First-principles data

Si0.5Ge0.5(100) p(2×2) buckled-dimer surface with 9.8 O atoms nm⁻² adsorbed on the initially clean surface, 1.23 nm² slab cell | r²SCAN+rVV10 (remark: a rebuilt layer, which a real surface needn't reach; one random arrangement of the alloy) | mean q_Bader(Ge) before modification, lifted surface Ge bonded to 2 added O atoms 0.02 e | mean q_Bader(Ge) after modification, lifted surface Ge bonded to 2 added O atoms 1.36 e
RhCl(CO)2* → RhCl(CO)* + CO* on Rh(211) with 7.5 CO/nm² preadsorbed, slab cell with a surface area of 1.07 nm² | harmonic transition-state theory on RPBE//rev-vdW-DF2 (remark: the saddle has no imaginary mode on a rigid slab; the saddle is mainly another motion than the bond's breaking; may be too fast, as any rise to the separated fragments isn't counted) | log10(k1/s⁻¹), forward step, T = 200 °C 10.4 | log10(k1/s⁻¹), forward step, T = 300 °C 10.7 | log10(k1/s⁻¹), forward step, T = 400 °C 10.9
interstitial C near the interface of Al2O3 on 4H-SiC(0001), 3.1 Å into the amorphous Al2O3 from interface 1, the Si face, (0001), of 4H-SiC against Al2O3, bonded to 1 Al + 2 O at charge +2, bonded to 4 Al at charge -4 | r²SCAN (remark: one site in one model; includes a wider rearrangement of the stack; the defect moves or rebonds away from this site; its depth differs with its charge; the same calculation in HSE06 missed its lab check) | E(0/-3) − EV in terms of the 4H-SiC valence band edge 1.24 eV
the gas-phase oxidative addition RhCl(PF3) + CH3OH → RhH(CH3O)Cl(PF3) | transition-state theory with Eckart tunneling on PBE0-D3(BJ)//ωB97X-D3(BJ) (remark: the same calculation in ωB97M-V missed its lab check on rates; needs a change of spin, so may be far slower; another path, which needs no crossing of spins, may set the rate; may be far slower at low pressure) | log10(k∞/cm³ molecule⁻¹ s⁻¹) at 100 °C on the singlet surface -17.2 | log10(k∞/cm³ molecule⁻¹ s⁻¹) at 200 °C on the singlet surface -16.8 | log10(k∞/cm³ molecule⁻¹ s⁻¹) at 300 °C on the singlet surface -16.4 | log10(k∞/cm³ molecule⁻¹ s⁻¹) at 400 °C on the singlet surface -16.1